Simulation summary

| formula | symmetry | experimental value | theory | Tc within anisotropic Migdal-Eliashberg theory at the r2SCAN level [K] |
|---|---|---|---|---|
| perovskite CaPdH3 | Pm-3m | - | anisotropic Eliashberg theory in r2SCAN | 0.0 |
| YScS2 | P-6m2 | - | anisotropic Eliashberg theory in r2SCAN | 0.0 |
| RuTc2C | P-6m2 | - | anisotropic Eliashberg theory in r2SCAN | 1.0 |
| AlGaCu | P4mm | - | anisotropic Eliashberg theory in r2SCAN | 0.0 |
| Sn2LiAs2 | R-3m | - | anisotropic Eliashberg theory in r2SCAN | 2.8 |
| Au3Rb2Te3 | P-62m | - | anisotropic Eliashberg theory in r2SCAN | 0.0 |
| HgPd3 | I4/mmm | - | anisotropic Eliashberg theory in r2SCAN | 0.0 |
| LiAu2Sn | Pmmn | - | anisotropic Eliashberg theory in r2SCAN | 0.7 |
| CuIn | P6/mmm | - | anisotropic Eliashberg theory in r2SCAN | 0.0 |
| RuY2H6 | Fm-3m | - | anisotropic Eliashberg theory in r2SCAN | 1.8 |
| tin triphosphide (SnP3) | R-3m | - | anisotropic Eliashberg theory in r2SCAN | 0.2 |
| C15 CaPt2 | Fd-3m | - | anisotropic Eliashberg theory in r2SCAN | 0.8 |
| PdLaSi3 | I4mm | superconducting temperature 2.6 K (BaNiSn3 type) | anisotropic Eliashberg theory in r2SCAN | 0.5 |
| PtAg3 | Pm-3m | - | anisotropic Eliashberg theory in r2SCAN | 0.0 |
| AlCaSi | P63/mmc | AlCaSi (phase not stated): superconducting temperature 8 K | anisotropic Eliashberg theory in r2SCAN | 4.2 |
| MgLi2B2 | P-6m2 | - | anisotropic Eliashberg theory in r2SCAN | 37.9 |
| SnNb12GeSb2 | Fm-3 | - | anisotropic Eliashberg theory in r2SCAN | 18.6 |
| HfAs | Fm-3m | - | anisotropic Eliashberg theory in r2SCAN | 7.3 |
| δ-YH2 | Fm-3m | - | anisotropic Eliashberg theory in r2SCAN | 0.0 |
| Rh6LiSiP3 | P-6m2 | - | anisotropic Eliashberg theory in r2SCAN | 1.0 |
| RhCa2H6 | Fm-3m | - | anisotropic Eliashberg theory in r2SCAN | 0.0 |
| Rh2RuH8 | P4/mmm | - | anisotropic Eliashberg theory in r2SCAN | 0.0 |
| Nb3ErC4 | R-3m | - | anisotropic Eliashberg theory in r2SCAN | 15.7 |
| InNb4Ti | Cmmm | - | anisotropic Eliashberg theory in r2SCAN | 4.9 |